Computed values

According to r²SCAN ΔSCF on r²SCAN+rVV10 geometries, a surface Zn atom (bonded to 3 O, and to O of the adsorbate; 1.2 Å below the adsorbate-free surface's top heavy atom) beside the adsorbed product of the step O-H* + AlMe2(OiPr) → O-AlMe(OiPr)* + CH4 on hydroxyl-terminated wurtzite ZnO(0001) with bridging OH at a surface density of 5.6 nm⁻² (surface coverage 0.92 nm⁻²) (remark: its lab check passed, but had no case like this; the slab has an unscreened polarization field; the product may have lower forms) has a final-state contribution to the Zn 2p3/2 core-level shift relative to the substrate peak of 0.18 eV.